Calculated properties

Calculations on CdGaSbS in R3m with r2SCAN+rVV10 yield a shear modulus of 26 GPa and a Young's modulus of 68 GPa. Calculations on the Co2HfB2 (114) surface in I4/mmm (spin polarisation off) with DFT-r2SCAN yield a work function of 4.28 eV. Calculations on 2H-CuYO2 with DFT-HSE06 yield a computed least direct gap of 4.06 eV. Calculations on the Co3Si (10-10) surface in P6_3/mmc (spin polarisation off) with DFT-PBEsol yield a surface energy of 2.50 J/m². With DFT-r2SCAN, we obtain for Ga2Mn3O8 in C2/m a largest atomic moment of 3.20 μB, a magnetisation of 0.00 T and a lead of parallel spins over the best other order of -27 meV per magnetic atom. With PBEsol+DMFT at 600 K, we obtain for Fe2Ba3O6 in Cmce (double counting: following, bands: pbesol, kelvin: 600) a magnetic ions' share of the states at the poorer edge of that gap of 39 %. Calculations on the Co8MgSc3 (0001) surface in R3m with DFT-r2SCAN yield a surface energy of 1.94 J/m². Calculations on Ir3Y in Pm-3m with DFT-r2SCAN yield a net moment of 0.00 μB per atom.